Computed values

r2SCAN gives gallium-site potassium (KGa) in CuAu-ordered GaAlAs2 (alloy with ordered site occupancies) a Bader charge on K for defect charge state q = +1 of 0.75 e, a Bader charge on K for defect charge state q = -1 of 0.72 e and a Bader charge on K for defect charge state q = -2 of 0.72 e.